Simulation summary

DFT-LDA run on SrLaCu2Sb2 in P-3m1, (11-20) surface, 6.6 Å film finished: density of states within about 0.2 eV of the Fermi level = 0.524 states/eV per atom
DFT (PBEsol) run on CaLaCuGa, (110) thin film, about 10 Å thick, with barium in place of the outermost calcium finished: density of states within about 0.2 eV of the Fermi level = 0.681 states/eV per atom